Simulation summary

## LiCdSeH in R-3m
r2SCAN meta-GGA results
electron band mass: 0.24 m_e

## ZnGa2S2TeSe in P1
r2SCAN meta-GGA results
electron band mass: 0.20 m_e

## C30H12O4 in P-1
HSE06+D3(BJ) results
remark: doubtful
electron band mass: 2.89 m_e

## Sr2LaInTe4 in P2/m
r2SCAN meta-GGA results
remark: doubtful: the gap is so narrow that the bands may be inverted
electron band mass: 0.46 m_e